First-principles data

r2SCAN+rVV10 gives Ru(EtCp)2 adsorbed on Si0.5Ge0.5(100), with OH on each dimer's Si and H on its Ge, on alternate sides of the row (0.82 intact molecules per nm²) (remark: one random arrangement of the alloy) a surface deformation energy of 0.09 eV, an energy cost of distorting the adsorbate from its free geometry to its adsorbed geometry of 0.03 eV, an adsorbate-surface interaction energy relative to the deformed fragments of -1.06 eV and an Ec^nl contribution to E_ads of -0.56 eV.
harmonic transition-state theory on RPBE//rev-vdW-DF2 predicts that CH2CCCH2CHC* + O* -> CH2CCCHCHC* + OH* on Ir (211) has a log₁₀(k1/s⁻¹), forward step, per site with θ = 1 for each adsorbed reactant, T = 200 °C of -3.5, a log₁₀(k1/s⁻¹), forward step, per site with θ = 1 for each adsorbed reactant, T = 300 °C of -0.7, a log₁₀(k1/s⁻¹), forward step, per site with θ = 1 for each adsorbed reactant, T = 400 °C of 1.3 and a common logarithm of the rate constant of the back reaction in s⁻¹ per site, at 300 °C and unit coverages of 0.7.
optB88-vdW//rev-vdW-DF2 gives cyclo-CCCH2CHCCCHCH adsorbed on the Al/Ir-terminated IrAl(110) surface (remark: the same calculation in rev-vdW-DF2 missed its lab check) an E_f (vs. CH4(g), H2(g)) of 9.63 eV.
r2SCAN with a full core hole predicts that the O atom (of those within 4 Å) whose 1s level changes most at an O vacancy (charge 0) in amorphous indium gallium zinc oxide with an atomic ratio of In:Ga:Zn = 10:1:1 (remark: such values missed their lab check; a learned potential made the glass; most sites may ionize in a larger cell; some sites include a lasting rearrangement of the glass) has a shift of the intensity-weighted mean energy of the oxygen K-edge absorption from the same atom's defect-free value, averaged across 14 sites of -0.17 eV, a first-moment (centroid) shift ΔE of the O K-edge absorption versus the same atom in the defect-free host, lowest of 14 sites of -0.60 eV, a shift in the center of gravity of the O K-edge absorption spectrum relative to the same atom in the defect-free structure, highest value among 14 sites of 0.10 eV, a 1σ(ΔE_centroid) for O K-edge absorption over 14 sites of 0.23 eV, a defect-induced shift of the O K-edge XANES centroid for the same atom (mean of the 3 sites with 2 In + 1 Ga coordination) of -0.08 eV and a shift of the centroid of the O K-edge absorption (relative to the same atom without the defect, mean over the 5 sites where it's bonded to 4 In) of -0.18 eV.
r²SCAN predicts that polar orthorhombic (Pca21) Hf0.5Zr0.5O2 with Y on 6.25% of the cation sites and compensating vacancies on 1.56% of the O sites ((001) film at -1% biaxial strain, one quasi-random Hf15Zr15Y2O63 cell, uniform polarization reversal through the tetragonal structure) (remark: the same calculation in r2SCAN+rVV10 missed its lab check; real films switch at far lower fields) has an intrinsic Ec from the steepest slope of the path (forward) of 10.6 MV/cm and an intrinsic coercive field from the maximum slope of the switching path, backward of 7.6 MV/cm.
scalar-relativistic r2SCAN predicts that an isolated Al⁰–Os⁰ atom pair (state: lowest found, energy reference: free atoms) (remark: not checked against measurements; lacks spin-orbit coupling, which matters here) has an interaction potential at an internuclear distance of 0.9 Å of 177.4 eV, an interaction potential at an internuclear distance of 1 Å of 111.1 eV, an interaction potential at an internuclear distance of 1.1 Å of 69.84 eV, an interaction potential at an internuclear distance of 1.2 Å of 44.37 eV, an interaction potential at an internuclear distance of 1.3 Å of 28.50 eV and an interaction potential at an internuclear distance of 1.4 Å of 17.64 eV.
RPBE on rescaled r2SCAN geometries gives an unsupported nanowire of diameter 0.56 nm with its axis along [100], made of tetragonal MoSi2 (moly disilicide) (space group I4/mmm, no. 139) (6 atoms per unit cell, composition Mo2Si4) (remark: not checked against measurements; partly reconstructed from the ideal cut) an E − E_bulk per atom at 0 K of 1.313 eV per atom and a surface excess energy based on nominal area at 0 K of 2.18 J m-2.
RPBE + transition-state theory with r2SCAN vibrations gives Si_Zr-V_Zr pair in orthorhombic ZrSi2 (zirconium disilicide) (space group Cmcm, no. 63) (remark: the same calculation in r2SCAN missed its lab check on diffusion in compounds; a lower path may exist) a log₁₀ of the defect's own diffusivity parallel to b (cm²/s, not multiplied by defect concentration) at 300 °C of -40.7.
r2SCAN on HSE06 geometries gives As on Al's site in alpha-Al2O3 (space group R-3c) (charge +1, spin 1/2, about C3 symmetry, nucleus: O with 3 Al at 1.89 to 2.02 Å and 1 As at 2.00 Å, 2.0 Å from the atom with the most spin, mean of 3 alike) (remark: this charge is never the stable one; in a test radical the isotropic part was over 25% off the all-electron value) a ¹⁷O hyperfine coupling (Axx + Ayy + Azz)/3 of -48.0 MHz and an axial component of the ¹⁷O hyperfine tensor, (A∥ − A_iso)/2 of -14.0 MHz.
DD-PBE0 on HSE06 geometries predicts that Al on Si's site next to Ge on Si's site in α-quartz SiO2 (space group P3221) (charge 0, spin 1/2, about C1 symmetry, nucleus: O with 1 Si at 1.60 Å and 1 Al at 1.71 Å, 2.63 Å from the atom with the most spin) (remark: HSE06, which gave the structure, may spread the hole too far) has a ¹⁷O hyperfine coupling (Axx + Ayy + Azz)/3 of -16.9 MHz, an axial component of the ¹⁷O hyperfine tensor, (A∥ − A_iso)/2 of -11.1 MHz and a net spin within the atom's Voronoi cell of 0.060 electrons.
r2SCAN ΔSCF on HSE06 geometries gives the mean line of the regular N atoms inside the amorphous Si3N4 in a stack of Si3N4 on the polar planes of GaN (remark: one small model of the interface; includes this model's interface dipole) a N 1s BE shift (reference: mean peak position inside the GaN) of 0.16 eV.
r2SCAN+rVV10 predicts that Bi single atom + V_Se(top) in free-standing GaSe monolayer (remark: this method missed its lab check; may not be converged) has an E_bind at the most favourable binding site, free-atom reference, positive when bound of 2.86 eV, an energy of the transition state for crossing the sheet, with the free atom as zero of 1.07 eV, an energy at the most stable site relative to bulk Bi of -0.31 eV, a transition-state energy for passing through the sheet, relative to bulk Bi of 3.62 eV, an energy of the most strongly bound site measured from the adatom state on the pristine sheet of -2.63 eV and a saddle-point energy for permeation through the sheet, relative to an adatom on the pristine sheet of 1.30 eV.
LC-ωPBE-D3(BJ)/SMD//B3LYP-D4 with no outer waters predicts that the complex formation step C3H4N2 + [Ru(H2O)6]³⁺ ⇌ [Ru(C3H4N2)(H2O)5]³⁺ + H2O in aqueous medium (ligand, in any protonation state: pyrazole) (remark: the same calculation in ωB97M-V/SMD missed its lab check; the method's mean absolute error on like measurements is 8.8 log units) has a lg K for complex formation at 25 °C of 10.7.
r²SCAN gives an O atom (of a hydroxyl; neighbours Zn at 1.99 Å (which has 4 O), In at 2.13 Å (5 O), Zn at 2.41 Å (5 O); H at 1.000 Å; 1.0 Å from the defect) at interstitial H (charge +1; as a hydroxyl; nearest metals Zn at 2.4 Å, Zn at 2.4 Å, In at 2.6 Å, Zn at 2.8 Å and Zn at 2.9 Å) in amorphous In-Ga-Zn oxide (In:Ga:Zn = 3:1:1) (remark: such values missed their lab check; a learned potential made the glass; the sign means little, as η is near 1) a ¹⁷O quadrupole coupling constant (C_Q) of 3.91 MHz and an electric-field-gradient (EFG) asymmetry η of 0.90.
HISS gives V_O–2H complex near the interface of a-HfO2 on a-InGaZn4O7 (distance from interface 1 into the amorphous InGaZn4O7: 6.7 Å) (remark: one site in one model; a lower structure may be missing; the passivant doesn't stay bonded at the defect; includes a wider rearrangement of the stack; not checked against measurements) a reaction energy of passivation with H2 as the atomic reservoir, EF at midgap of amorphous InGaZn4O7 (negative if exothermic) of -2.52 eV.
r²SCAN gives an O atom (bonded to 1 In, 2 Ga and 1 Zn; to 1 In and 2 Ga without the defect; 3.22 Å from the defect) at interstitial H (charge +1; as a hydroxyl; nearest metals Ga at 2.2 Å, Ga at 2.5 Å, Ga at 2.7 Å, In at 2.8 Å and Ga at 3.3 Å) in amorphous indium gallium zinc oxide with an atomic ratio of In:Ga:Zn = 2:2:1 (remark: not checked against measurements; a learned potential made the glass; without the cell's charged background, about 0.2 eV higher per unit of positive charge; with the core hole its sign may differ) an initial-state O 1s core-level binding energy shift relative to the O average in the defect-free film of 0.25 eV and an initial-state O 1s core-level binding energy shift relative to the same atom in the defect-free structure of 0.17 eV.